We ran r²SCAN+rVV10 with HSE06 band edges on monolayer PtTe2 on NiAl(110) (remark: this method failed a lab check: a barrier's change between two contacts, against spectra) and found that its electron injection barrier is 0.855 eV and its hole injection barrier is -0.204 eV.
We ran a dielectric-dependent hybrid with spin–orbit coupling on a BiAl0.25Ga0.75O3/NaSbO3 heterostructure grown on SrTiO3(001) (remark: this method failed a lab check: barrier for electrons) and found that its conduction band offset (second layer relative to the first layer) is -1.36 eV.
We ran r²SCAN+rVV10 on a bilayer with ZrSe2 on top of MoSSe and found that its binding energy per unit area is 15.8 meV/Å², its interlayer separation is 3.45 Å and its interface dipole barrier is 0.0908 eV.
We ran r²SCAN+rVV10 with HSE06 band edges on a Fm-3m BaTe(100)/Pnma SrCaSn(100) heterostructure and found that its valence band offset (film relative to the substrate) is -1.84 eV and its conduction band offset (film relative to the substrate) is -0.411 eV.
When a GaAs0.1875P0.25Sb0.5625/AlP heterostructure grown on GaAs(001) is calculated with HSE06 with spin–orbit coupling, the conduction band offset (second layer relative to the first layer) is -0.642 eV, the valence band offset (first layer relative to the second layer) is 1.55 eV, the calculated band gap of the first layer is 0.977 eV and the calculated band gap of the second layer is 1.89 eV.
When ZrSe2 on SiH is calculated with r²SCAN+rVV10 with HSE06 band edges (remark: this method failed a lab check: barrier for holes), the valence band offset (bottom layer relative to the top layer) is 0.461 eV.
When P4/nmm LaOF(101) on I41/amd YVO4(100) is calculated with r²SCAN+rVV10 with HSE06 band edges, the valence band offset (film relative to the substrate) is 1.16 eV and the conduction band offset (film relative to the substrate) is 3.10 eV.
We ran r²SCAN+rVV10 on a P42/mnm IrO2(110)/Pnma CaSc2O4(001) junction and found that its minimum atom–atom distance between film and substrate is 2.04 Å and its potential step due to the interface dipole is 1.00 eV.
When a Fm-3m CaF2(111)/R-3m RbLaO2(0001) heterostructure is calculated with r²SCAN+rVV10 with HSE06 band edges, the valence band offset (film relative to the substrate) is -7.30 eV and the conduction band offset (film relative to the substrate) is -2.55 eV.
We ran r²SCAN+rVV10 on a Fm-3m ZrN(100)/I4/mcm CuAl2(110) junction and found that its interface separation energy is 1.73 J m-2, its minimum atom–atom distance between film and substrate is 1.98 Å and its work function difference (film minus the substrate) is -2.21 eV.
We ran r²SCAN+rVV10 on a Fm-3m LiCl(100)/Fm-3m MnS(100) junction and found that its interface separation energy is 0.745 J m-2, its minimum atom–atom distance between film and substrate is 2.55 Å and its potential step due to the interface dipole is -0.605 eV.
We ran r²SCAN+rVV10 on a F-43m CdTe(110)/P-4m2 CdZnTe2(100) [zincblende (110)] junction and found that its interface separation energy is 0.789 J m-2, its minimum atom–atom distance between film and substrate is 2.64 Å and its potential step due to the interface dipole is -0.110 eV.